Calculated properties

Mn₂FeTe₃ (manganese iron telluride) (#167) (-3% isotropic strain within the (0001) plane) was studied in DFT-PBEsol, where its density of states within about 0.4 eV of the Fermi level equals 1.166 states/eV per atom, its spin polarisation near the Fermi level equals -38.42 %, its largest spin moment on one atom equals 2.656 μB and its mean in-plane stress, positive in tension equals -3.938 GPa.

ReS₂Te₂V (#6) was studied in DFT-PBEsol, where its density of states within about 0.4 eV of the Fermi level equals 0.493 states/eV per atom.

Sn2TaNb3Ge4Sb2 (I4mm) was studied in WC, where its density of states within about 0.4 eV of the Fermi level equals 0.337 states/eV per atom.

Co3NiSi8 (Cmmm) (at 8 GPa) was studied in DFT-PBE, where its density of states within about 0.4 eV of the Fermi level equals 0.264 states/eV per atom.